DFT-LDA predicts that In4P3Sb (space group Pmm2) has an average volume per atom of 27.0 Å3/atom.

HSEsol predicts that orthorhombic RhPtAl<sub>2</sub> (space group Cmmm) has an average volume per atom of 13.5 Å3/atom.

hybrid DFT (HSE06) predicts that BaMgCu2P2 (space group P-3m1) (-0.5% biaxial strain in the (11-20) plane) has an average volume per atom of 18.7 Å3/atom.

DFT (r2SCAN) gives orthorhombic Ca<sub>2</sub>SnS<sub>4</sub> (space group Pbam) an average volume per atom of 22.9 Å3/atom.